Calculated properties

Ta8Zr3Nb (C2/m, monoclinic) was studied in hybrid DFT (HSE06), where its atomic volume equals 19.3 Å3/atom.

Co3IrSb4TeSe3 (R3, rhombohedral) was studied in DFT (r2SCAN), where its atomic volume equals 19.1 Å3/atom.